{"formula": "FrSrF3", "sg": "Pm-3m", "case": "neutral Fr vacancy, 35-atom cell", "xc": "r2SCAN", "total magnetization of the cell [μB]": 1, "maximum atom-resolved spin moment [μB]": 0.056}
{"formula": "monoclinic HgCd3S3Se", "sg": "Cm", "case": "Cu replacing Hg, substituted fraction x = 1/4", "xc": "r2SCAN", "remark": "doubtful: the moment doesn't fit the electron count, so bands are partly filled on this k-mesh", "total magnetization of the cell [μB]": 0.850, "maximum atom-resolved spin moment [μB]": 0.317}
{"formula": "B1 lead telluride", "case": "Mo replacing Pb, substituted fraction x = 1/16", "xc": "r2SCAN", "total magnetization of the cell [μB]": 4, "maximum atom-resolved spin moment [μB]": 3.164}
{"formula": "indium nitride", "case": "Mn replacing In, x_Mn = 12.5%", "xc": "r2SCAN", "total magnetization of the cell [μB]": 3.984, "maximum atom-resolved spin moment [μB]": 3.522}